First-principles data

MoO2I2* + Zn* → MoO2I* + ZnI* step on the (110) surface of Mo by harmonic transition-state theory on RPBE//rev-vdW-DF2 (remark: a bond is so stretched that an adsorbate may be little more than its pieces; the barrier may be too low, as DFT didn't follow the whole path) -> log10 of the backward rate constant in s⁻¹ (300 °C, per site at unit coverages) 4.7
reaction SiOH* → OH* + Si* on Si-terminated tetragonal MoSi2(112) by harmonic transition-state theory on RPBE//rev-vdW-DF2 -> log10 of the backward rate constant in s⁻¹ (300 °C, per site at unit coverages) 1.4
the reaction Al(Me-amd)(CH3)2* → Al(CH3)2* + Me-amd* on Ru(0001), Me-amd: N,N'-dimethylacetamidinate by harmonic transition-state theory on rev-vdW-DF2 (remark: this method missed its lab check on barriers) -> log10 of the backward rate constant in s⁻¹ (300 °C, per site at unit coverages) 9.0, log10 of the reaction probability per collision from the gas (300 °C) 0.0
the reaction Cu(cyclo[CH2CH2CHCHCH2CHCHCH])* → Cu* + cyclo[CH2CH2CHCHCH2CHCHCH]* on Al-terminated θ-CuAl2(001) by harmonic transition-state theory on rev-vdW-DF2 (remark: this method missed its lab check on barriers; the surface itself rearranges; the saddle has no imaginary mode on a rigid slab) -> log10 of the backward rate constant in s⁻¹ (300 °C, per site at unit coverages) 9.6
the reaction SiH2OC(CH3)(CHC(CH3)(O))* → acac* + SiH2* on Ir(111), acac: acetylacetonate by harmonic transition-state theory on RPBE//rev-vdW-DF2 (remark: only an estimate, as no saddle converged; further bonds break past the saddle) -> log10 of the backward rate constant in s⁻¹ (300 °C, per site at unit coverages) 12.7
bond-breaking step that turns adsorbed AlClI2 into adsorbed AlClI plus iodine adatom on Al/Co-terminated CoAl(110) by harmonic transition-state theory on optB88-vdW//rev-vdW-DF2 (remark: the same calculation in rev-vdW-DF2 missed its lab check on barriers; a bond is so stretched that an adsorbate may be little more than its pieces) -> log10 of the backward rate constant in s⁻¹ (300 °C, per site at unit coverages) 7.3
ALD surface step SiH4* + Cl* → SiH3* + HCl* on Rh(111) with 6.0 nm⁻² of preadsorbed Cl, 1.01 nm² cell by harmonic transition-state theory on RPBE//rev-vdW-DF2 (remark: a bond is so stretched that an adsorbate may be little more than its pieces; an adsorbed state may be short-lived) -> log10 of the backward rate constant in s⁻¹ (300 °C, per site at unit coverages) 6.8
the reaction W(CH3NCH2)* → W* + CH3NCH2* on Si-terminated tetragonal WSi2(112) by harmonic transition-state theory on r2SCAN+rVV10//rev-vdW-DF2 (remark: the same calculation in rev-vdW-DF2 missed its lab check on barriers; the surface itself rearranges; an earlier saddle may be higher) -> log10 of the backward rate constant in s⁻¹ (300 °C, per site at unit coverages) 8.8
reaction Ti(CH3)2Cp2* → Ti(CH3)Cp2* + CH3* on Si-terminated C54-TiSi2(111) by harmonic transition-state theory on RPBE//rev-vdW-DF2 (remark: the barrier may be too low, as DFT didn't follow the whole path) -> log10 of the backward rate constant in s⁻¹ (300 °C, per site at unit coverages) 7.2, log10 of the reaction probability per collision from the gas (300 °C) -9.7
reaction Mo(N(CH3)2)4(NH2)* → Mo(N(CH3)2)4(NH)* + H* on Mo/N-terminated β-Mo2N(001) by harmonic transition-state theory on r2SCAN+rVV10//rev-vdW-DF2 (remark: the same calculation in rev-vdW-DF2 missed its lab check on barriers) -> log10 of the backward rate constant in s⁻¹ (300 °C, per site at unit coverages) -1.8